Simulation summary

| Formula | System | Method | Remark | ⁶⁷Zn NQCC (C_Q) [MHz] | EFG asymmetry parameter η |
|---|---|---|---|---|---|
| InGaZnO$_{4}$ quenched into the amorphous state at 270 K ps⁻¹ | Zn atom (with a share of the trapped electrons; neighbours O at 1.96, 2.10 and 2.49 Å; nearest metal Ga at 2.60 Å; 2.11 Å from the defect) at an O vacancy holding one H (charge -1; as H on metal; the missing O was bonded to 2 In and 2 Zn; nearest metals Zn at 1.8 Å, In at 2.1 Å, Zn at 2.1 Å, In at 2.4 Å and Ga at 3.3 Å) | LAK on r²SCAN geometries | such values missed their lab check; a learned potential made the glass; it may ionize in a larger cell; metals trap two of the electrons, and in HSE06 such forms are almost never as stable as charge +1 | 29.3 | 0.79 |